Simulation summary

Compound & Space group & Case & Theory & Remark & Isotropic ²⁹Si hyperfine coupling a [MHz] & Axial ²⁹Si hyperfine coupling b (A∥ = a + 2b) [MHz] \\
\hline
diamond cubic Si & Fd-3m & S on Si's site next to a vacancy of Si, charge +1, spin 1/2, about Cs symmetry, nucleus: Si with 4 Si at 2.35 to 2.36 Å, 5.89 Å from the atom with the most spin & PBEsol on HSE06 geometries & the isotropic part lacks core polarization & -13.2 & -1.58 \\
4H-SiC & - & Mg dopant on a Si site (Mg_Si), 4H polytype, charge 0, spin 1, on the quasi-cubic site of Si, about Cs symmetry, nucleus: Si with 4 C at 1.86 to 1.90 Å, 1.86 Å from the atom with the most spin & hybrid DFT (HSE06) & the isotropic part lacks core polarization & 14.4 & 0.12 \\